Computed values

We ran B3LYP-D4/C-PCM with no outer waters on Hg(C6H5N3)(H2O)5²⁺ (aq) (distorted octahedral, singlet, ligand bound by 1 ring N, protonated at ring N; ligand, in any protonation state: benzotriazole) and found that its bond length from Hg to the ligand's ring N is 2.190 Å, its shortest bond length from Hg to water is 2.306 Å and its longest bond length from Hg to water is 2.553 Å.